Calculated properties

PBEsol predicts that KCaI3 (Cmcm) has a V/N of 38.9 Å^3/atom.
HSE06 gives monoclinic InGa3AsSb3 (Cm) (external pressure of 1.5 GPa) a V/N of 22.7 Å^3/atom.
r2SCAN+SOC predicts that monoclinic CaZrGeO5 (C2/c) ((001)-plane biaxial strain: +0.8%) has a V/N of 13.5 Å^3/atom.
PBEsol gives Mg4ZnO5 (R-3m) (+1.6% biaxial strain in the (0001) plane) a V/N of 9.6 Å^3/atom.
PBEsol predicts that monoclinic NaGaSe2S (Cm) (remark: doubtful: it relaxed to a cell whose proportions differ from the given one's by over 8%) has a V/N of 23.3 Å^3/atom.
HSE06 predicts that tetragonal MgCu2GeTe4 (I-42m) has a V/N of 28.6 Å^3/atom.
LDA predicts that monoclinic Rb2Zn2OSe2 (C2/m) (under uniaxial strain of -2% in the [100] direction) has a V/N of 22.2 Å^3/atom.
PBEsol predicts that rhombohedral RbSrCaO6I (R3) (external pressure of 5 GPa) has a V/N of 14.9 Å^3/atom.